Calculated properties

| compound | space group | case | experiment | theory | remark | result |
|---|---|---|---|---|---|---|
| Ru4NiAl5 | C2/m, #12 | fixed Ru4NiSi5 cell | - | LDA (VWN) | - | DOS within ~0.2 eV of E_F 0.475 states/eV per atom |
| V6WPd | I4/mmm, #139 | - | - | r2SCAN meta-GGA | - | cell volume per atom 13.7 Å³/atom |
| YbRu3B2 | P6/mmm, #191 | - | - | DFT-LDA | doubtful: the average over energy may be far from the value at the Fermi level itself, and can even change the other way | DOS within ~0.2 eV of E_F 1.635 states/eV per atom |
| AgInAl5 | P4/mmm, #123 | fixed AgInGa5 cell | - | DFT (PBEsol) | - | DOS within ~0.2 eV of E_F 0.373 states/eV per atom |
| Pd3TaTeSe7 | Pm, #6 | -1.2% [001] uniaxial strain | - | rVV10 | - | DOS within ~0.4 eV of E_F 0.464 states/eV per atom; elastic strain energy 0.537 meV per atom; tension-positive uniaxial stress -0.662 GPa |
| Al3SiCP2N | P1 | - | - | r2SCAN meta-GGA | - | cell volume per atom 14.8 Å³/atom |
| A15 Cr3Ge | - | - | - | PET-OMAD-S (machine-learned potential) | - | cell volume per atom 11.6 Å³/atom |
| MgYRh2Sn2 | P-3m1 | on the lattice of MgYRh2Ge2 | - | r2SCAN meta-GGA | - | stiffness matrix element C33 188.1 GPa; stiffness matrix element C44 87.03 GPa; ν_H 0.331; polycrystalline longitudinal sound velocity 5.436 km/s; polycrystalline shear wave velocity 2.734 km/s; Debye temperature derived from elastic moduli 352.0 K |
| Fe4MnPd3 | P4/mmm, #123 | - | - | r2SCAN meta-GGA | - | magnetization M 2.11 Bohr magnetons per atom |
| VRuCoCd | P4mm, #99 | - | - | DFT (PBEsol) | - | DOS within ~0.2 eV of E_F 0.523 states/eV per atom; Voigt–Reuss–Hill shear modulus 75.28 GPa; Young's modulus (Voigt–Reuss–Hill average) 199.3 GPa; stiffness matrix element C11 306.9 GPa; stiffness matrix element C12 155.2 GPa; stiffness matrix element C13 146.6 GPa |
| ordered Mg0.5Cd0.5CuTe2 | I-4m2, #119 | - | - | DFT (PBEsol) | - | DOS within ~0.2 eV of E_F 0.555 states/eV per atom |
| niobium(II) sulfide | P-6m2, #187 | -2% equibiaxial strain in (10-10) | - | PET-MAD-S 1.6 (machine-learned potential) | - | elastic strain energy 12.12 meV per atom; mean biaxial stress (tension positive) -6.200 GPa |
| W2FePt9 | P4/mmm | - | - | HSE12 | - | calculated E_gap 0.00 eV |
| SrSn2Se3 | Immm, #71 | +1.2% [010] uniaxial strain | - | HSE03 | - | calculated lowest direct bandgap 1.084 eV |
| ordered Hf0.5Zr0.5PtPd2 | P4/mmm, #123 | - | - | HSE06 hybrid DFT | doubtful: the average over energy may be far from the value at the Fermi level itself, and can even change the other way | DOS within ~0.2 eV of E_F 0.152 states/eV per atom |
| ordered Mg0.4Hg0.2Zn0.4Te | R3m, #160 | - | - | DFT-LDA | - | average electron effective mass 0.07 m₀ |
| NbNi2 | P63/mmc, #194 | -2% equibiaxial strain in (0001) | - | r2SCAN meta-GGA | - | lattice constant a 4.666 Å; unit-cell parameter c 7.867 Å; crystal density 9.418 g cm⁻³; average nearest-neighbour interatomic distance 2.465 Å; shortest bond length from Ni to its first coordination sphere 2.314 Å; d_max from Ni to its first coordination shell 2.390 Å |
| W | Fd-3m | +0.75% biaxial strain in the (001) plane | unstrained W (phase not stated): band gap = 0 eV (a metal, no gap) | MN12-SX | - | calculated E_gap 0.00 eV |
| MnCo2Al | P4/mmm | - | - | OFR2 | - | DOS within ~0.4 eV of E_F 0.593 states/eV per atom; spin polarization near the Fermi level 63.47 %; largest on-site spin moment 2.891 Bohr magnetons |
| C2H6N4Se2 | P21/c, #14 | - | - | rVV10 | - | cell volume per atom 11.4 Å³/atom |
| Ni3Sn2Sb | Cmcm, #63 | - | - | SCAN | - | DOS within ~0.4 eV of E_F 0.455 states/eV per atom |
| TiTaRu2Ga4 | P4mm, #99 | - | - | optB86b-vdW | - | E_form -0.27 eV atom⁻¹ |
| MnGeF4 | R-3m, #166 | - | - | rVV10 | - | cell volume per atom 12.9 Å³/atom |
| SrMnIrAs2 | F222, #22 | - | - | DFT (PBEsol) | - | d_max from Ir to its first coordination shell 2.437 Å |
| RuCoCuAl | P4mm, #99 | +4.5% [001]/[110] shear strain | - | MVS | - | DOS within ~0.2 eV of E_F 0.852 states/eV per atom; mean Fermi speed 3.126 10⁵ m/s; spin polarization near the Fermi level -69.78 %; largest on-site spin moment 1.462 Bohr magnetons |
| ordered K0.5Na0.5SrCl3 | R3, #146 | -0.8% equibiaxial strain in (10-10) | - | HSE06 hybrid DFT | - | average electron effective mass 0.44 m₀ |
| IrPtAg2Al4 | P4mm, #99 | +3% axial strain along [100] at fixed cross-section | - | r2SCAN meta-GGA | - | DOS within ~0.2 eV of E_F 0.292 states/eV per atom; elastic strain energy 8.105 meV per atom; tension-positive uniaxial stress 5.092 GPa |
| ScGaAl2O6 | P-3m1, #164 | -1.5% [0001] uniaxial strain | - | PBE0 | - | calculated E_gap 5.97 eV |
| Y5HfN6 | C2/m, #12 | - | - | MACE-MPA-0 (machine-learned potential) | - | lowest optical-branch frequency at the BZ center (negative for an imaginary mode) 113.6 cm⁻¹ |
| AlB4N5 | I-4, #82 | +3% [001] uniaxial strain | - | DFT-LDA | - | calculated lowest direct bandgap 4.344 eV |
| Cd2Zn3S2Te3 | R3m | +2% biaxial strain in the (0001) plane, other dimensions held | - | HSE06 hybrid DFT | - | average nearest-neighbour interatomic distance 2.588 Å; shortest bond length from Te to its first coordination sphere 2.658 Å; d_max from Te to its first coordination shell 2.833 Å |
| Gd2S2Te | P-3m1, #164 | fixed Ac2S2Te cell | - | DFT (PBEsol) | - | largest on-site spin moment 6.761 Bohr magnetons |